When substitutional palladium on the silver site (PdAg) (14-fold site) in Cu$_{4}$Ag$_{8}$La (space group C2/m) (1 in 16) is calculated with HSE06 hybrid DFT, the substitutional energy is -0.78 eV.
When substitutional calcium on the holmium site (CaHo) in In$_{3}$Ho (space group Pm$\bar{3}$m) (1 in 8) is calculated with SevenNet-0 (machine-learned potential), the substitutional energy is 0.22 eV.
We ran r2SCAN meta-GGA on Cr substituting for V (14-fold site) in V8W (space group I4/mmm) (1 in 24) and found that its substitutional energy is 0.18 eV.
We ran r2SCAN meta-GGA on In substituting for Ge in YTaGe (space group P4/nmm) (1 in 8) and found that its substitutional energy is 1.55 eV.
We ran r2SCAN meta-GGA on substitutional silicon on the gallium site (SiGa) (next to 1 As and 3 P) in Ga$_{6}$P$_{2}$As$_{3}$Sb (space group Pm) (1 in 12) (remark: doubtful) and found that its substitutional energy is 1.65 eV.
We ran r2SCAN meta-GGA on substitutional nickel on the arsenic site (NiAs) (site 1 of 3) in ordered MoAs$_{0.75}$P$_{0.25}$ (space group Pm) (1 in 12) and found that its substitutional energy is 1.56 eV.
When substitutional carbon on the phosphorus site (CP) (site 1 of 2) in ordered AlP$_{0.5}$As$_{0.5}$ (space group R3) (1 in 8) is calculated with r2SCAN+rVV10, the substitutional energy is 2.48 eV.
When S substituting for Se (next to 2 Ti and 1 Zr) in a sheet of HfZrTi2Se8 (1 in 32) is calculated with HSE06 hybrid DFT (remark: doubtful: it includes the strain energy of another functional's geometry), the substitutional energy is -0.26 eV.
When S substituting for As (site 2 of 2) in Ba2GeAs2 (space group P21/c) (1 in 16) is calculated with HSE06 hybrid DFT (remark: doubtful: it includes the strain energy of another functional's geometry), the substitutional energy is -0.54 eV.
When substitutional cadmium on the gallium site (CdGa) (14-fold site) in Ga$_{3}$RuSc (space group Pm$\bar{3}$m) (1 in 18) is calculated with r2SCAN meta-GGA, the substitutional energy is 0.24 eV.
When Au substituting for Co (6-fold site) in Hf4Co7Si6 (space group Im-3m) (1 in 14) is calculated with revTPSS (remark: doubtful: it includes the strain energy of another functional's geometry), the substitutional energy is 1.35 eV.
We ran r2SCAN meta-GGA on substitutional germanium on the aluminum site (GeAl) (next to 8 Ni) in Al$_{4}$CuNi$_{3}$ (space group Pmmm) (1 in 16) and found that its substitutional energy is 1.29 eV.
We ran DFT (PBEsol) on substitutional iron on the nickel site (FeNi) in Zn$_{3}$Ni$_{2}$Ge (space group Fd$\bar{3}$m) (1 in 8) and found that its substitutional energy is 0.73 eV.
We ran DFT (PBEsol) on substitutional mercury on the indium site (HgIn) in InAg$_{2}$Au (space group I$\bar{4}$m2) (1 in 8) and found that its substitutional energy is 0.32 eV.
When Na substituting for Cd (site 2 of 3) in ScCd3InO6 (space group R3m) (1 in 12) is calculated with vdW-DF-C09 (remark: doubtful: it includes the strain energy of another functional's geometry), the substitutional energy is 0.63 eV.
We ran MACE-MPA-0 (machine-learned potential) on substitutional zinc on the indium site (ZnIn) (11-fold site) in Sn$_{2}$In$_{6}$Au$_{7}$ (space group R3) (1 in 12) and found that its substitutional energy is 0.03 eV.
When substitutional iron on the chromium site (FeCr) in Cr$_{3}$C$_{2}$ (chrome carbide) (space group R$\bar{3}$c) (1 in 24) is calculated with r2SCAN meta-GGA (remark: doubtful: the cells may be in different spin or electronic states, so their differences needn't come from the stated change), the substitutional energy is -2.02 eV.
We ran r2SCAN meta-GGA on substitutional magnesium on the manganese site (MgMn) in Al$_{2}$Au$_{4}$Mn (space group I4/mmm) (1 in 4) (remark: doubtful: it relaxed to a cell whose proportions differ from the given one's by over 8%) and found that its substitutional energy is -0.27 eV.
When substitutional arsenic on the sulfur site (AsS) in ZnAuRbS$_{2}$ (space group C2/m) (1 in 12) is calculated with r2SCAN meta-GGA, the substitutional energy is 2.25 eV.
When substitutional silver on the lead site (AgPb) (site 1 of 3) in Sn$_{2}$Pb$_{3}$MgS$_{6}$ (space group P3m1) (1 in 9) is calculated with DFT (PBEsol), the substitutional energy is 1.21 eV.
When substitutional copper on the palladium site (CuPd) in pyrite-type palladium pernitride (space group Pa$\bar{3}$) (1 in 16) is calculated with vdW-DF2 (remark: doubtful), the substitutional energy is 0.34 eV.
We ran r2SCAN meta-GGA on substitutional manganese on the iron site (MnFe) in FeBe$_{4}$Si (space group F$\bar{4}$3m) (1 in 8) and found that its substitutional energy is 0.43 eV.
When substitutional carbon on the germanium site (CGe) (next to 4 Si) in ordered Sn$_{0.25}$Si$_{0.25}$Ge$_{0.5}$ (space group P$\bar{4}$m2) (1 in 16) is calculated with r2SCAN+SOC, the substitutional energy is 2.15 eV.
When In substituting for Ga (site 1 of 3) in Sr2Au3Ga4Sb (space group C222) (1 in 12) is calculated with DFT (PBEsol), the substitutional energy is 0.18 eV.
When substitutional fluorine on the oxygen site (FO) (site 1 of 3) in CdO (cadmium oxide) (space group R3m) (1 in 12) is calculated with DFT-LDA (remark: doubtful: it includes the strain energy of another functional's geometry), the substitutional energy is -1.01 eV.
We ran HSE06 hybrid DFT on substitutional antimony on the silicon site (SbSi) in Ga$_{3}$Ba$_{2}$Si (space group P$\bar{6}$m2) (1 in 4) and found that its substitutional energy is -0.79 eV.
We ran DFT-LDA on substitutional bromine on the sulfur site (BrS) (next to 3 Cd and 1 Mg) in CdMgSSe (space group Pm) (1 in 8) (remark: doubtful: it includes the strain energy of another functional's geometry) and found that its substitutional energy is 0.79 eV.
When substitutional magnesium on the molybdenum site (MgMo) in γ-molybdenum monocarbide (space group P$\bar{6}$m2) (1 in 18) is calculated with r2SCAN meta-GGA, the substitutional energy is 3.54 eV.
We ran HSE06 hybrid DFT on substitutional platinum on the ruthenium site (PtRu) in RuO$_{2}$ (ruthenium(IV) oxide) (space group Pa$\bar{3}$) (1 in 8) and found that its substitutional energy is 1.44 eV.
We ran DFT (PBEsol) on a substitutional rhodium atom (RhFe) in hcp iron (1 in 36) (remark: doubtful) and found that its substitutional energy is 0.30 eV.
We ran r2SCAN+SOC on substitutional tellurium on the selenium site (TeSe) (site 3 of 4) in a sheet of PtSSe (1 in 12) (remark: doubtful: it includes the strain energy of another functional's geometry) and found that its substitutional energy is 0.23 eV.
We ran HSE06 hybrid DFT on substitutional gallium on the aluminum site (GaAl) in AlInTe$_{3}$ (space group R3m) (1 in 7) (remark: doubtful: it includes the strain energy of another functional's geometry) and found that its substitutional energy is -0.61 eV.